## B2NP [#115]
r²SCAN+rVV10 results
direction-averaged hole mass mh (harmonic mean): 0.276 mₑ